Calculated properties

SrAg4PbO4 (C2); MACE-MPA-0 (machine-learned potential); mean atomic volume 19.0 Å³ per atom
YLuGa2O6 (I-42m), external pressure of 5 GPa; DFT (PBE); mean atomic volume 10.8 Å³ per atom